DFT results

Q: What does hybrid DFT (HSE06) give for Y on Hf's site in HfZrO4 (space group Pc) (an ordered alloy) (remark: the host may rearrange around Y_Hf(+1))?
A: The net spin moment (charge +1) is 2 μB.

Q: What does r2SCAN with HSE06 band edges give for a S-on-O substitution (S_O) in pyrite-type SnO2 (under the most favorable growth conditions for the defect) (remark: further charges may be stable)?
A: The formation energy with Fermi level at valence band top (charge +4) is -4.25 eV, the formation energy with Fermi level at valence band top (charge +3) is -2.46 eV, the formation energy with Fermi level at valence band top (charge +2) is -1.71 eV, the formation energy with Fermi level at valence band top (charge +1) is 0.74 eV and the formation energy with Fermi level at valence band top (charge 0) is 2.69 eV.

Task: estimate the DFT (r2SCAN) result for the (10-10) facet of Nb3VS6 (space group P6322) (half a plane of Nb2S4 termination above Nb2VS4).
Answer: surface energy 1.66 J/m2

Task: estimate the r2SCAN+rVV10 with HSE06 band edges result for interstitial Te (Te_i) in ordered Mg0.5Zn0.5Te (space group I-42d) (remark: further charges may be stable).
Answer: unpaired electrons (charge +2) 0.00, unpaired electrons (charge 0) 0.00, unpaired electrons (charge -1) 1 and unpaired electrons (charge -2) 0.00

Task: estimate the DFT (r2SCAN) result for the (110) surface of LiBa2Fe2N3 (space group C2/c) (ending in N over Fe).
Answer: empty surface states below conduction bottom 0.60 eV and tensile surface stress averaged over directions 0.0 N/m

Task: estimate the r2SCAN+rVV10 with HSE06 band edges result for an In vacancy (V_In) in CdIn4P4Se (space group R3m) (3a (0, 0, 0.59)).
Answer: unpaired electrons (charge -2) 1 and unpaired electrons (charge -3) 0.00

Q: What does DFT (r2SCAN) give for Ti3Ga2O (space group P4132)?
A: The nearest neighbours (Ti–O) is 2.13 Å and the nearest neighbours (Ga–Ga) is 2.53 Å.

Q: What does hybrid DFT (HSE06) give for the (100) facet of Rb2ZnH4 (space group Pnma) (Rb termination above H, from the bulk band edges)?
A: The ionization potential is 4.91 eV.

Task: estimate the DD-RSH-CAM result for V on Al's site in AgAlSiSe4 (space group I-4).
Answer: transition level above valence band (0/-1) 1.55 eV and transition level below conduction band (0/-1) 1.90 eV

Q: What does DD-RSH-CAM give for F vacancy in BaMgBiF (space group P4/nmm)?
A: The transition level above valence band (+1/0) is 1.25 eV and the transition level below conduction band (+1/0) is 0.46 eV.

Q: What does r2SCAN with HSE06 band edges give for a F-on-O substitution (F_O) in Li4Ca(BO3)2 (space group Pnnm) (Wyckoff site 4g, x = 0.25, y = 0.86, z = 0, growth conditions minimizing the defect's E_form) (remark: further charges may be stable)?
A: The formation energy with Fermi level at valence band top (charge +1) is -2.44 eV, the formation energy with Fermi level at valence band top (charge 0) is 2.41 eV and the formation energy with Fermi level at valence band top (charge -1) is 7.18 eV.

Task: estimate the RPA+ on r2SCAN's orbitals result for interstitial B (B_i) diffusion in zincblende InP (q = +3) (remark: The lowest form's or the saddle's largest moves, in the smaller cell and then in HSE06, add up to over 0.8 Å, so HSE06's value is less sure).
Answer: migration barrier (in all three dimensions) 1.16 eV

Q: What does PBE0 give for interstitial H next to interstitial H in Si2N2O (space group Cmc21)?
A: The binding energy (positive if they attract) (H_i(+1) + H_i(+1) → H_i–H_i(+2)) is -0.83 eV and the binding energy (positive if they attract) (H_i(-1) + H_i(+1) → H_i–H_i(0)) is 3.30 eV.

Task: estimate the DFT (r2SCAN) result for the (01-15) facet of rhombohedral K2Sn2O3 (space group R-3m) (half a plane of KO termination above Sn, from the bulk band edges).
Answer: electron affinity 1.97 eV

Task: estimate the DFT (r2SCAN) result for the (10-11) facet of Ir3Se8 (space group R-3) (2 Se termination above 2 Ir).
Answer: work function 4.67 eV

Task: estimate the DFT (r2SCAN) result for the (001) surface of IrP3O9 (space group P-1) (ending in half a plane of Ir over O, from the bulk band edges).
Answer: electron affinity 4.08 eV